Computed values

compound, system, theory, remark, result
anatase polymorph of TiO2 with 2 La and 1 W incorporated substitutionally at Ti sites for every 8 formula units, "minimum-energy configuration among those examined, symmetry P1, at zero applied stress, ideal anatase axes ordered a ≤ b", DFT-LDA, not checked against measurements; the anatase cell is probably only metastable; the anatase cell is partly reconstructed; includes local shifts around the defects, mean Ti polar displacement along the a axis 0.001 Å; avg. Ti polar shift ∥ b 0.001 Å; polar displacement parallel to c averaged over titanium sites 0.003 Å; formal-charge ionic polarization 3.3 μC/cm2
perovskite BaTiO3 with 4 Sr for Ba and 4 Hf for Ti in 8 formula units, "one quasi-random cell, stress-free, space group P1, pseudocubic axes a ≤ b ≤ c", r2SCAN+rVV10, not checked against measurements; includes local shifts around the defects, mean Ti polar displacement along the a axis 0.059 Å; avg. Ti polar shift ∥ b 0.053 Å; polar displacement parallel to c averaged over titanium sites 0.061 Å
8-formula-unit CaTiO3 perovskite supercell with 4 Bi substituted for Ca and 4 Sc for Ti, "unstressed Cc phase, one quasi-random configuration, a ≤ b ≤ c in the pseudocubic frame", DFT (PBEsol), not checked against measurements; the perovskite cell's tilts and polarity may come from its cation order; includes local shifts around the defects, mean Ti polar displacement along the a axis 0.113 Å; avg. Ti polar shift ∥ b 0.113 Å; polar displacement parallel to c averaged over titanium sites 0.163 Å
"(La, Sc) co-doped Ruddlesden-Popper Sr5Ti4O13 (1 La on Sr sites and 1 Sc on Ti sites per 2 formula units)", "lowest-energy ordering found, stress-free, space group P1, RP reference cell with a ≤ b", DFT-LDA, not checked against measurements; includes local shifts around the defects, mean Ti polar displacement along the a axis 0.006 Å; avg. Ti polar shift ∥ b 0.015 Å; polar displacement parallel to c averaged over titanium sites 0.012 Å
layered perovskite Sr5Ti4O13 (Ruddlesden-Popper) with 1 La and 1 Na in place of Sr for every 2 formula units, "lowest-energy ordering found, stress-free, space group P1, RP reference cell with a ≤ b", r2SCAN+rVV10, not checked against measurements; functionals disagree on whether it's polar; includes local shifts around the defects, mean Ti polar displacement along the a axis 0.000 Å; avg. Ti polar shift ∥ b 0.000 Å; polar displacement parallel to c averaged over titanium sites 0.049 Å
8-formula-unit BaTiO3 perovskite supercell with 2 Sr substituted for Ba and 2 Zr for Ti, "solid solution modeled by a single SQS, zero applied stress, Cm space group, a ≤ b ≤ c in pseudocubic notation", DFT (PBEsol), not checked against measurements; includes local shifts around the defects, mean Ti polar displacement along the a axis 0.068 Å; avg. Ti polar shift ∥ b 0.068 Å; polar displacement parallel to c averaged over titanium sites 0.180 Å